Relaxed structures from a DFT study of the gas-phase oxidative addition RhCp(CO) + PH3 → RhH(PH2)Cp(CO)

They can include metastable forms and fragments. Learned potentials proposed many of the starting structures.

A free molecule (6 C, 8 H, 1 O, 1 P and 1 Rh atoms, singlet), relaxed in ωB97X-D3(BJ):
17
pbc="F F F"
Rh -0.095 -0.038 -0.568
C -1.063 0.455 1.363
H -2.082 0.151 1.595
C -0.664 1.693 0.762
H -1.333 2.483 0.424
C 0.75 1.692 0.649
H 1.36 2.489 0.227
C 1.242 0.464 1.22
H 2.288 0.172 1.303
C 0.128 -0.283 1.674
H 0.161 -1.264 2.147
C 0.928 -0.333 -2.078
O 1.535 -0.529 -3.025
H -1.225 0.225 -1.591
P -0.946 -2.19 -0.852
H -1.238 -2.247 -2.24
H 0.254 -2.94 -1.008

The reactants' complex (6 C, 8 H, 1 O, 1 P and 1 Rh atoms, singlet), relaxed in ωB97X-D3(BJ):
17
pbc="F F F"
Rh -0.474 0.248 -0.177
C -0.329 -1.987 0.224
H -1.002 -2.718 -0.223
C 0.921 -1.583 -0.285
H 1.391 -1.929 -1.204
C 1.44 -0.581 0.61
H 2.405 -0.083 0.505
C 0.57 -0.471 1.742
H 0.722 0.159 2.616
C -0.558 -1.283 1.47
H -1.425 -1.412 2.117
C -2.195 0.739 -0.6
O -3.263 1.067 -0.875
P 0.266 2.035 -1.23
H -0.64 2.899 -1.878
H 1.183 1.883 -2.295
H 0.989 3.017 -0.515
